DFT results

Nb4Mo5 [I4/mmm, No. 139] was studied in WC, where its density of states within about 0.4 eV of the Fermi energy equals 0.609 states/eV per atom.
NbW3Se7Te [P3m1] was studied in vdW-DF-cx, where its density of states within about 0.4 eV of the Fermi energy equals 0.279 states/eV per atom.
Within GGA-PBEsol, Li substituting for Co in Ta2Co [I4/mcm] (1 in 8) is found to have a density of states within about 0.4 eV of the Fermi energy of 0.942 states/eV per atom.
Within TM, Pb substituting for Ti in NiAs-type TiSe [P63/mmc] (1 in 18) is found to have a density of states within about 0.4 eV of the Fermi energy of 0.747 states/eV per atom.
Sn_Mg (12-fold site) in anticotunnite Mg2Si (1 in 16) was studied in GGA-PBEsol, where its density of states within about 0.4 eV of the Fermi energy equals 0.248 states/eV per atom.
Within r2SCAN meta-GGA, Hf3Cu2Zn9 [C2/m] is found to have a density of states within about 0.4 eV of the Fermi energy of 0.422 states/eV per atom.
Sb_Sn (site 4 of 4) in Sn4S6SeTe [P3m1, No. 156] (1 in 16) was studied in HSE06+D3(BJ), where its density of states within about 0.4 eV of the Fermi energy equals 0.107 states/eV per atom.
Within GGA-PBEsol, Mg3In [P6_3/mmc, No. 194] is found to have a density of states within about 0.4 eV of the Fermi energy of 0.436 states/eV per atom.
Within r2SCAN-L, CoGa4Al [I4/mcm, No. 140] is found to have a density of states within about 0.4 eV of the Fermi energy of 0.392 states/eV per atom.
W_Ti in TiNb2TaC4 [P4/mmm, No. 123] (25% W) was studied in HSE06 hybrid DFT, where its density of states within about 0.4 eV of the Fermi energy equals 0.285 states/eV per atom.
CaAg2GaS4 [I-42m, No. 121] was studied in GGA-PBEsol, where its density of states within about 0.4 eV of the Fermi energy equals 0.230 states/eV per atom.
Within DFT-LDA, Fe4CoPt3 [C2/m, No. 12] is found to have a density of states within about 0.4 eV of the Fermi energy of 1.015 states/eV per atom, a spin polarization near the Fermi level of -41.52 % and a largest local spin magnetic moment μ_spin of 2.746 Bohr magnetons.
Within GGA-PBEsol, Pb_Pd (site 3 of 3) in HfPd3Te7Se [P3m1, No. 156] (1 in 9) is found to have a density of states within about 0.4 eV of the Fermi energy of 0.414 states/eV per atom.
Within HSE12s, a neutral Ir-on-Sc antisite in Sc3Ir2Ga3 [P31m] (24-atom cell) is found to have a density of states within about 0.4 eV of the Fermi energy of 0.463 states/eV per atom.
Within EV93, TaFePt2 [I4/mmm] is found to have a density of states within about 0.4 eV of the Fermi energy of 0.576 states/eV per atom, a spin polarization near the Fermi level of -48.20 % and a largest local spin magnetic moment μ_spin of 2.565 Bohr magnetons.
HfV8Mo3 [P3m1, No. 156] was studied in HSE06 hybrid DFT, where its density of states within about 0.4 eV of the Fermi energy equals 0.459 states/eV per atom.